Calculated properties

At the rev-vdW-DF2 level, the reaction Ni(CH2CHCH2)(Cp)* → Ni(CH2CHCH)(Cp)* + H* on Si-terminated NiSi2(111) precovered with 15.6 Ni per nm² (1.15 nm² cell) (remark: this method missed its lab check on clean surfaces' barriers; it binds differently on the clean surface) shows a TS energy shift, covered minus clean surface, gas-referenced of -0.96 eV.
At the r2SCAN+rVV10//rev-vdW-DF2 level, the elementary step SiH3N(CH3)2* → SiH2N(CH3)2* + H* on NbSi2(10-12) (Si termination) with CH3 pre-adsorbed at 7.8 per nm² (1.53 nm² cell) (remark: the same calculation in rev-vdW-DF2 missed its lab check on clean surfaces' barriers; the surface itself rearranges; may include a further rebuilding of the surface; getting through the layer probably has a higher barrier; it binds differently on the clean surface) shows a TS energy shift, covered minus clean surface, gas-referenced of 1.90 eV.
According to optB88-vdW//rev-vdW-DF2, the reaction Pt(CH3)3(Cp)* → Pt(CH3)3* + (Cp)* on Si-terminated PtSi(011) (axes b < a < c) precovered with 3.8 CH3 per nm² (1.58 nm² cell) (remark: the same calculation in rev-vdW-DF2 missed its lab check on clean surfaces' barriers; the barrier may be too high, as the path starts above the reactants' lowest state; the saddle has no imaginary mode on a rigid slab; the clean surface's value is doubtful; it binds differently on the clean surface; further bonds break past the saddle) has a TS energy shift, covered minus clean surface, gas-referenced of -0.43 eV.
According to rev-vdW-DF2, the elementary step *NH3 → *NH2 + *H on Rh(211) in the presence of 1.7 adsorbed MeCp per nm² (1.78 nm² cell) (remark: this method missed its lab check on clean surfaces' barriers; the layer has a lower arrangement that the search missed; the clean surface's cell may differ in width) has a TS energy shift, covered minus clean surface, gas-referenced of 0.32 eV.
According to rev-vdW-DF2, the reaction SiH3CH3* → SiH2CH3* + H* on Si-terminated Mo3Si(110) precovered with 7.4 Br per nm² (1.35 nm² cell) (remark: this method missed its lab check on clean surfaces' barriers; the layer rearranges into a higher form than its reference, and a lower one may exist; it binds differently on the clean surface) has a TS energy shift, covered minus clean surface, gas-referenced of 1.83 eV.
According to RPBE//rev-vdW-DF2, the reaction Ru(dmpd)2* + O* → Ru(CH3C(CH)CHC(CH2)CH3)(dmpd)* + OH* on Ru(0001) precovered with 5.0 O per nm² (1.59 nm² cell, dmpd: 2,4-dimethylpentadienyl) (remark: the clean surface's cell may differ in width) has a TS energy shift, covered minus clean surface, gas-referenced of 0.63 eV.
At the optB88-vdW//rev-vdW-DF2 level, O2* → 2 O* on Cp-precovered Ir(111) (1.2 Cp/nm²) (1.61 nm² cell) (remark: the same calculation in rev-vdW-DF2 missed its lab check on clean surfaces' barriers; the clean surface's cell may differ in width) shows a TS energy shift, covered minus clean surface, gas-referenced of -0.07 eV.
According to r2SCAN+rVV10//rev-vdW-DF2, the reaction Si2Cl6* → 2 SiCl3* on Si-terminated tetragonal MoSi2(112) precovered with 16.9 Si per nm² (1.24 nm² cell) (remark: the same calculation in rev-vdW-DF2 missed its lab check on clean surfaces' barriers; the layer has a lower arrangement that the search missed; the surface itself rearranges; counts from the reactant's rearranged layer; a lower path, on which other bonds change too, may exist; the clean surface's value is doubtful; DFT didn't follow the whole path) has a TS energy shift, covered minus clean surface, gas-referenced of 0.17 eV.